crystal, case, method, remark, result
bare Cu(111), "C atom (in C2H5; bonded to 3 H and C) of reacted ZnEt2 (split into C2H5Zn (on Cu) and C2H5 (on Cu)), coverage 0.67 per nm²", r²SCAN on r²SCAN+rVV10 geometries, other products may be lower, "Q_Bader of C (ground state) -0.03 e; Bader charge on C in the core-hole state, including the charge of the hole -1.11 e; gain in QTAIM electron population of the adsorbate due to the core hole (exaggerates the charge transfer) 0.47"
non-crystalline Ga-Zn oxide of metal composition Ga:Zn = 1:2, "Zn atom (neighbours O at 1.93, 1.93, 2.02 and 2.06 Å; nearest metal Ga at 2.85 Å; 5.6 Å from the defect) at an O vacancy (charge +1; the missing O was bonded to 1 Ga and 3 Zn; nearest metals Ga at 1.6 Å, Zn at 2.3 Å, Zn at 2.4 Å, Zn at 2.5 Å and Ga at 3.5 Å)", r2SCAN, not checked against measurements; a learned potential made the glass; the isotropic part lacks core polarization; this form is never the stable one in HSE06, isotropic part of the ⁶⁷Zn hyperfine interaction 8.7 MHz; ⁶⁷Zn hyperfine coupling Axx (smallest-magnitude principal value) 8.1 MHz; principal ⁶⁷Zn hyperfine coupling constant of intermediate magnitude 8.3 MHz; ⁶⁷Zn hyperfine tensor eigenvalue of greatest magnitude 9.7 MHz